DFT results

Task: estimate the DFT-r2SCAN result for RuFe2Al3 [No. 123] (remark: doubtful: it relaxed to a cell whose proportions differ from the given one's by over 8%).
Answer: net magnetic moment 0.7 μB per atom

Task: estimate the DFT-PBEsol result for MnIr4CuAl2 [No. 123] (with the lattice vectors of MnIr4CuGa2) (remark: doubtful).
Answer: net magnetic moment 0.0 μB per atom

Task: estimate the HSE12s result for MnIrCoPb [No. 216] (with the lattice vectors of MnIrCoGe).
Answer: net magnetic moment 1.4 μB per atom

Q: What does vdW-DF-C09 give for Zr4HfCrN6 [C2/m]?
A: The net magnetic moment is 0.1 μB per atom.

Task: estimate the DFT-PBEsol result for CrNi [No. 123] (with the lattice vectors of CrPt).
Answer: net magnetic moment 0.0 μB per atom

Task: estimate the rev-vdW-DF2 result for ZrNbMn4 [F-43m] (spins tetrahedral).
Answer: net magnetic moment 0.0 μB per atom

Q: What does rev-vdW-DF2+SOC give for C10H10FeN4O10 [No. 2] (4.5 GPa)?
A: The net magnetic moment is 0.1 μB per atom.

Q: What does WC give for Mn2Ga2Si [P-3m1] (-3% biaxial strain in the (0001) plane)?
A: The net magnetic moment is 0.7 μB per atom.

Task: estimate the DFT-PBEsol result for Co4PtPd2Ni3 [No. 99].
Answer: net magnetic moment 1.0 μB per atom

Q: What does v2-sregTM give for MnAu2Ag6 [No. 2] (uniaxial strain ε = +1% along [100])?
A: The net magnetic moment is 0.5 μB per atom.

Q: What does DFT-PBEsol give for Mn2NiAu3 [No. 65] (with the lattice vectors of Mn2PdAu3)?
A: The net magnetic moment is 0.0 μB per atom.

Q: What does DFT-r2SCAN give for NpOs2Si2 [No. 139]?
A: The net magnetic moment is 0.7 μB per atom.

Task: estimate the vdW-DF2 result for FeCo15Ni4 [No. 123] (7.5 GPa).
Answer: net magnetic moment 1.5 μB per atom

Task: estimate the DFT-HSE06 result for Ag2Co2TeO6 [No. 12].
Answer: net magnetic moment 0.5 μB per atom

Task: estimate the DFT-r2SCAN result for Y2CrAlO6 [No. 123] (remark: not the ground state).
Answer: net magnetic moment 0.3 μB per atom

Task: estimate the DFT-r2SCAN result for Ba2CoZnO2S2 [No. 156] (+3.6% biaxial strain in (0001), no Poisson relaxation).
Answer: net magnetic moment 0.4 μB per atom

Q: What does BEEF-vdW give for paramontroseite VO2 [No. 62] (uniaxial strain ε = +1% along [001])?
A: The net magnetic moment is 0.3 μB per atom.

Task: estimate the HISS result for Rh2Pd7 [No. 69] (remark: doubtful).
Answer: net magnetic moment 0.7 μB per atom

Q: What does SOGGA give for Mn3Fe3Co2Ni2 [No. 99] (-2.25% isotropic strain within the (001) plane) (remark: doubtful)?
A: The net magnetic moment is 0.7 μB per atom.

Q: What does DFT-HSE06 give for LiAgVF6 [No. 149] (with the lattice vectors of NaLiVF6)?
A: The net magnetic moment is 0.1 μB per atom.

Q: What does PBEsol+SOC give for Sm2BiO2 [No. 139]?
A: The net magnetic moment is 2.1 μB per atom.

Task: estimate the MS0 result for Ba2MnMoO6 [No. 87] (with the lattice vectors of Sr2MnMoO6) (remark: doubtful).
Answer: net magnetic moment 0.1 μB per atom

Q: What does DFT-HSE06 give for Fe2Pt5Zn [No. 139] (ferromagnetic)?
A: The net magnetic moment is 1.0 μB per atom.

Q: What does DFT-r2SCAN give for Mn3NbZn8 [No. 156]?
A: The net magnetic moment is 0.8 μB per atom.

Task: estimate the HISS result for TiPt6Ge6 [No. 191].
Answer: net magnetic moment 0.2 μB per atom

Q: What does rev-vdW-DF2 give for CrF5 [No. 12] (with the lattice vectors of MoF5)?
A: The net magnetic moment is 0.2 μB per atom.

Task: estimate the DFT-r2SCAN result for Ba2Mg4CoPt [Pm].
Answer: net magnetic moment 0.2 μB per atom

Task: estimate the DFT-HSE06 result for CoNi2Ga [No. 123] (-3% isotropic strain within the (001) plane).
Answer: net magnetic moment 0.7 μB per atom

Q: What does mBEEF give for Cr4HfSe8 [No. 164]?
A: The net magnetic moment is 0.9 μB per atom.

Q: What does DFT (LDA) give for VMn2Si [No. 123] (+3% biaxial strain in (001), no Poisson relaxation)?
A: The net magnetic moment is 0.2 μB per atom.

Task: estimate the DFT (LDA) result for RuFe3Ga4 [P4/mmm].
Answer: net magnetic moment 0.3 μB per atom

Q: What does rev-vdW-DF2 give for HfMoSn2Se8 [No. 12] (-1.5% isotropic strain within the (010) plane)?
A: The net magnetic moment is 0.0 μB per atom.